DFT results

orthorhombic BaGe (No. 63), (010) face; DFT (r2SCAN); electron work function: 1.63 eV